DFT results

Sc2Pt3Si5 (1 0 1) (#72); the study of a molecule's splitting in DFT (r2SCAN, on a path from the gas that only a learned potential relaxed) (remark: on (101)); activation barrier E_a for dissociative adsorption of H2S(g) calculated with the r2SCAN functional 0.00 eV
hexagonal YPdAl (11-21) (#189); DFT-r2SCAN (remark: on the YPd side of (11−21), with the saddle 0.62 eV below the gas); activation barrier E_a for dissociative adsorption of H2S(g) calculated with the r2SCAN functional 0.00 eV
BaThPd2P2 (0001) (#164); the study of a molecule's splitting in DFT (r2SCAN, on a path from the gas that only a learned potential relaxed) (remark: on (0001)); activation barrier E_a for dissociative adsorption of H2S(g) calculated with the r2SCAN functional 0.00 eV
Pt4Cu3Si (I4/mmm), (114) surface; DFT-r2SCAN (remark: on (114), with the saddle 0.70 eV below the gas); activation barrier E_a for dissociative adsorption of H2S(g) calculated with the r2SCAN functional 0.00 eV
ScNiRu (1 0 1) (#74); the study of a molecule's splitting in DFT (r2SCAN, on a path from the gas that only a learned potential relaxed) (remark: on (101)); activation barrier E_a for dissociative adsorption of H2S(g) calculated with the r2SCAN functional 0.00 eV
hexagonal Ni3In (0001); DFT-r2SCAN (remark: on (0001), with the saddle 0.73 eV below the gas); activation barrier E_a for dissociative adsorption of H2S(g) calculated with the r2SCAN functional 0.00 eV
La2Pt6Al (0001) (#166); DFT-r2SCAN (remark: on (0001), with the saddle 0.65 eV below the gas); activation barrier E_a for dissociative adsorption of H2S(g) calculated with the r2SCAN functional 0.00 eV